Calculated properties

DFT (r2SCAN) gives SrPtSnSi2 (I4mm) an absorption of a small sphere in water (400 to 700 nm) of 14 μm²/μm³ and an absorption of a small sphere in water (700 to 1350 nm) of 5.7 μm²/μm³. DFT (r2SCAN) gives nickel (Ni) (P6_3/mmc, #194) an absorption of a small sphere in water (400 to 700 nm) of 12 μm²/μm³ and an absorption of a small sphere in water (700 to 1350 nm) of 3.3 μm²/μm³. DFT (r2SCAN) gives YNiIn4 (Cmcm, #63) an absorption of a small sphere in water (400 to 700 nm) of 12 μm²/μm³ and an absorption of a small sphere in water (700 to 1350 nm) of 4.1 μm²/μm³. DFT (r2SCAN) gives Co3Ir (Pmmn, #59) an absorption of a small sphere in water (400 to 700 nm) of 8.7 μm²/μm³ and an absorption of a small sphere in water (700 to 1350 nm) of 3.2 μm²/μm³. DFT (r2SCAN) predicts that ScCu3Ge2 (C2/m, #12) has an absorption of a small sphere in water (400 to 700 nm) of 15 μm²/μm³ and an absorption of a small sphere in water (700 to 1350 nm) of 4.8 μm²/μm³. DFT (r2SCAN) predicts that YRhAl (P-62m, #189) has an absorption of a small sphere in water (400 to 700 nm) of 15 μm²/μm³ and an absorption of a small sphere in water (700 to 1350 nm) of 5.6 μm²/μm³. DFT (r2SCAN) predicts that Zr5In3Se (P6_3/mcm, #193) has an absorption of a small sphere in water (400 to 700 nm) of 15 μm²/μm³ and an absorption of a small sphere in water (700 to 1350 nm) of 4.9 μm²/μm³. DFT (r2SCAN) gives Nb2WCr (P4/mmm, #123) an absorption of a small sphere in water (400 to 700 nm) of 10 μm²/μm³ and an absorption of a small sphere in water (700 to 1350 nm) of 4.5 μm²/μm³. DFT (r2SCAN) predicts that BaRu2Ga9 (P6/mmm) has an absorption of a small sphere in water (400 to 700 nm) of 11 μm²/μm³ and an absorption of a small sphere in water (700 to 1350 nm) of 3.8 μm²/μm³. DFT (r2SCAN) gives Zn2Ga3Al6 (R-3m) an absorption of a small sphere in water (400 to 700 nm) of 2.5 μm²/μm³ and an absorption of a small sphere in water (700 to 1350 nm) of 0.69 μm²/μm³. DFT (r2SCAN) gives Sc3Rh2IrSn3 (P-62m, #189) an absorption of a small sphere in water (400 to 700 nm) of 11 μm²/μm³ and an absorption of a small sphere in water (700 to 1350 nm) of 5.7 μm²/μm³. DFT (r2SCAN) gives CaMgZn (P-62m, #189) an absorption of a small sphere in water (400 to 700 nm) of 22 μm²/μm³ and an absorption of a small sphere in water (700 to 1350 nm) of 4.4 μm²/μm³. DFT (r2SCAN) predicts that Pd5GaBi (P4/mmm, #123) has an absorption of a small sphere in water (400 to 700 nm) of 16 μm²/μm³ and an absorption of a small sphere in water (700 to 1350 nm) of 3.1 μm²/μm³. DFT (r2SCAN) gives Sc4TiN4 (I4/m) an absorption of a small sphere in water (400 to 700 nm) of 20 μm²/μm³ and an absorption of a small sphere in water (700 to 1350 nm) of 14 μm²/μm³. DFT (r2SCAN) gives CaPt2Si2 (I4/mmm, #139) an absorption of a small sphere in water (400 to 700 nm) of 24 μm²/μm³ and an absorption of a small sphere in water (700 to 1350 nm) of 3.8 μm²/μm³. DFT (r2SCAN) gives Ca2NiAs2 (C2/m, #12) an absorption of a small sphere in water (400 to 700 nm) of 18 μm²/μm³ and an absorption of a small sphere in water (700 to 1350 nm) of 7.1 μm²/μm³.